Simulation summary

compound, case, functional, remark, result
NO on CoSi(100) with mixed Co/Si termination, supercell area of 1.17 nm², rev-vdW-DF2, not checked against measurements, mean adsorption energy per adsorbate (negative if bound) (0.9 per nm²) -2.54 eV; mean adsorption energy per adsorbate (negative if bound) (3.4 per nm²) -2.51 eV; mean adsorption energy per adsorbate (negative if bound) (5.1 per nm²) -2.44 eV; mean adsorption energy per adsorbate (negative if bound) (6.8 per nm²) -2.17 eV; mean adsorption energy per adsorbate (negative if bound) (8.5 per nm²) -1.95 eV; mean adsorption energy per adsorbate (negative if bound) (13.7 per nm²) -1.43 eV
an adlayer of CO on Ru(0001), 1.02 nm² cell, rev-vdW-DF2, "a forced packing, past saturation", mean adsorption energy per adsorbate (negative if bound) (17.7 per nm²) -0.94 eV
an adlayer of CO on N/Ti-terminated TiN(100), 1.07 nm² cell, r2SCAN+rVV10//rev-vdW-DF2, "not checked against measurements; a forced packing, past saturation", mean adsorption energy per adsorbate (negative if bound) (12.1 per nm²) -0.74 eV; mean adsorption energy per adsorbate (negative if bound) (13.0 per nm²) -0.62 eV
CH₃ overlayer on Mo(321), supercell area of 1.11 nm², RPBE//rev-vdW-DF2, the surface itself rearranges, mean adsorption energy per adsorbate (negative if bound) (12.6 per nm²) -1.16 eV; mean adsorption energy per adsorbate (negative if bound) (13.5 per nm²) -1.02 eV